DFT results

formula & case & theory & smallest bond length d(Cl–F) [Å] & longest Cl-F bond distance [Å] & height z (z = 0 at the top heavy atom of the adsorbate-free surface) [Å] \\
\hline
hydroxylated alpha-phase Al$_{2}$O$_{3}$ (0001) with 15.3 × 10¹⁴ bridging OH groups per cm² & Cl atom (in a molecule with no bond to the surface; bonded to 3 F) of intact adsorbed ClF3, surface coverage 0.73 nm⁻² & r2SCAN+rVV10 & 1.69 & 1.81 & 2.2 \\